Calculated properties

Within HSE06 on r²SCAN geometries, an O atom (bonded to 3 In; 3.18 Å from the defect) at interstitial H (charge -1; as a hydroxyl; nearest metals Zn at 2.5 Å, In at 2.7 Å, In at 2.7 Å, Zn at 3.1 Å and In at 3.3 Å) in amorphous InGaZnO4 of low density (5.24 g/cm³) (remark: such values missed their lab check; a learned potential made the glass; it may ionize in a larger cell; metals trap two of the electrons, and in HSE06 such forms are almost never as stable as charge +1; includes a lasting rearrangement of the glass) is found to have a C_Q(¹⁷O) of 5.58 MHz.
Within LAK on r²SCAN geometries, an O atom (bonded to 3 In and 1 Ga; to 2 In and 1 Ga without the defect; 3.04 Å from the defect) at an O vacancy holding one H (charge -1; as H on metal; the missing O was bonded to 3 In and 1 Zn; nearest metals Ga at 1.6 Å, In at 1.7 Å, In at 2.4 Å, Zn at 3.0 Å and In at 3.6 Å) in a-InGaZnO (In:Ga:Zn = 2:1:1) (remark: such values missed their lab check; a learned potential made the glass; metals trap two of the electrons, and in HSE06 such forms are almost never as stable as charge +1) is found to have a C_Q(¹⁷O) of 3.79 MHz.
An O atom (bonded to 1 In and 2 Ga; 2.49 Å from the defect) at interstitial H (charge -1; as a hydroxyl; nearest metals Zn at 2.3 Å, Ga at 2.4 Å, Zn at 2.9 Å, In at 2.9 Å and Ga at 3.0 Å) in a-InGaZnO (In:Ga:Zn = 1:2:1) was studied in LAK on r²SCAN geometries (remark: such values missed their lab check; a learned potential made the glass; metals trap two of the electrons, and in HSE06 such forms are almost never as stable as charge +1; includes a lasting rearrangement of the glass), where its C_Q(¹⁷O) equals 2.93 MHz.
Within HSE06 on r²SCAN geometries, an O atom (bonded to 3 In and 1 Zn; 3.87 Å from the defect) at an O vacancy holding one H (charge +1; as H on metal; the missing O was bonded to 1 In and 2 Ga; nearest metals Ga at 1.8 Å, In at 2.3 Å, Ga at 2.7 Å, In at 3.6 Å and In at 3.6 Å) in a-InGaZnO (In:Ga:Zn = 4:1:1) (remark: such values missed their lab check; a learned potential made the glass) is found to have a C_Q(¹⁷O) of -2.49 MHz.